SOGGA11 predicts that AlSb in F-43m has a linear birefringence (e-ray index minus o-ray index) of 0.000.